Computed values

r²SCAN+rVV10 predicts that initially bare Ni(111), after adsorbing 19.2 Cl per nm² (0.62 nm² cell) (remark: a lower structure may exist; a rebuilt layer, which a real surface needn't reach; from a provisional projection) has a ⟨ICOHP⟩ of Cl–Ni bonds, added Cl bound to 2 Ni of -2.11 eV and a ⟨ICOBI⟩(Cl–Ni), added Cl, CN_Ni = 2 of 0.37.